Within optPBE-vdW, ordered Mg0.25Zn0.75Se0.125S0.375Te0.5 [Fmm2, no. 42] is found to have an energy of mixing from MgZn3Se2Te2 and MgZn3S2Te2 in the Pmm2 structure of 5.536 meV/atom.